DFT results

## CuAuSeS3 (P21/m, monoclinic)
r2SCAN+rVV10 results
volume: 19.6 Å³/atom

## AgAuI2 (P3221)
r2SCAN+rVV10 results
volume: 30.7 Å³/atom

## double perovskite LiLa2MoO6
DFT-r2SCAN results
formation energy per atom: -3.01 eV per atom

## Z phase (CrNbN)
DFT (LDA) results
formation energy per atom: -1.03 eV per atom

## CsSrCrUO6 (F-43m, cubic)
DFT-r2SCAN results
maximum atomic magnetic moment μ_max: 2.41 μ_B
magnetic polarization J: 0.00 T
energy of the lowest non-ferromagnetic order relative to the ferromagnetic state: -6 meV per magnetic atom

## Sc3CNF2 (R3m)
r2SCAN+rVV10 results
volume: 12.1 Å³/atom

## CsCdSb (P63/mmc, hexagonal)
HSEsol results
formation energy per atom: -0.46 eV per atom

## NaSiH3 (sodium silanide) (Cm, monoclinic)
DFT-r2SCAN results
bulk modulus B0: 14 GPa

## LiAg3TiTe4 (P-43m, cubic)
r2SCAN+rVV10 results
volume: 29.0 Å³/atom

## Be2SiO4 (Pnnm)
DFT-r2SCAN results
net magnetization: 0.00 μ_B/atom

## CaMgSe2 (R-3m)
r2SCANh results
formation energy per atom: -1.91 eV per atom

## Ca2YCuS4 (C2/m)
DFT-r2SCAN results
crystal density: 3.47 g cm⁻³
decomposition energy (negative if stable): 23 meV atom⁻¹
E_coh: 5.02 eV per atom

## FeNi4Al3 (Im-3m, cubic)
DFT-r2SCAN results
crystal density: 6.62 g cm⁻³
decomposition energy (negative if stable): 27 meV atom⁻¹
E_coh: 4.77 eV per atom
D(EF): 0.45 per eV per atom

## RuTcCl6 (P-31m, trigonal)
r2SCAN+rVV10 results
net magnetization: 0.00 μ_B/atom

## K3(CO3)F (R-3c)
DFT-r2SCAN results
crystal density: 2.55 g cm⁻³
decomposition energy (negative if stable): 3 meV atom⁻¹
E_coh: 4.61 eV per atom

## AgCuBr2 (I-42d, tetragonal)
HSEsol results
theoretical direct gap Eg^dir: 1.88 eV
crystal density: 5.39 g cm⁻³
decomposition energy (negative if stable): 1 meV atom⁻¹